Simulation summary

[r²SCAN+D3(BJ)] In3PSb2 [I4/mmm]: electronic DOS in a window of about ±0.2 eV centered on the Fermi energy = 0.567 states/eV per atom
[PBE+D3(BJ)] CuGaOSe [Pmm2], pressurized to 2 GPa: electronic DOS in a window of about ±0.2 eV centered on the Fermi energy = 0.488 states/eV per atom